DFT results

triclinic Mg3ZnBi2Sb2N8 (P1, #1); MACE-MPA-0+D3(BJ) (machine-learned potential) (remark: doubtful: it relaxed to a cell whose proportions differ from the given one's by over 8%); transverse speed of sound in a polycrystal 2.387 km/s; elastic Debye temperature 325.1 K
monoclinic Al3InO6 (C2/m, #12); PBEsol; transverse speed of sound in a polycrystal 3.869 km/s; elastic Debye temperature 601.3 K
CdZnHg2Se3Te (Cm); r2SCAN; transverse speed of sound in a polycrystal 1.571 km/s; elastic Debye temperature 171.2 K
trigonal Ru2CoNi3 (P3m1, #156); PBEsol; transverse speed of sound in a polycrystal 3.219 km/s; elastic Debye temperature 473.2 K
rhombohedral B5PAs3Sb (R3m, #160); PBEsol; transverse speed of sound in a polycrystal 4.844 km/s; elastic Debye temperature 658.1 K
orthorhombic ZrTi2Co3Cu6 (Fmmm, #69); SevenNet-l3i5 (machine-learned potential); transverse speed of sound in a polycrystal 1.736 km/s; elastic Debye temperature 250.5 K
triclinic Zn6S2Te3Se (P1, #1); PET-MAD-S 1.6 (machine-learned potential); transverse speed of sound in a polycrystal 2.309 km/s; elastic Debye temperature 264.7 K
tetragonal Mn2Ni2PdCu (I4/mmm, #139); MACE-MPA-0 (machine-learned potential); transverse speed of sound in a polycrystal 2.220 km/s; elastic Debye temperature 316.2 K
trigonal Cs3RbNa2As2 (P3m1, #156); MACE-MPA-0 (machine-learned potential); transverse speed of sound in a polycrystal 1.226 km/s; elastic Debye temperature 115.9 K
Ti10PdPt (C2/m); r2SCAN; transverse speed of sound in a polycrystal 2.547 km/s; elastic Debye temperature 335.7 K
tetragonal GaAl4As4Sb (I-4m2, #119); PBEsol; transverse speed of sound in a polycrystal 2.995 km/s; elastic Debye temperature 343.5 K
orthorhombic HfSc2Pt2Ag3 (Amm2, #38); MACE-MPA-0 (machine-learned potential); transverse speed of sound in a polycrystal 1.845 km/s; elastic Debye temperature 228.9 K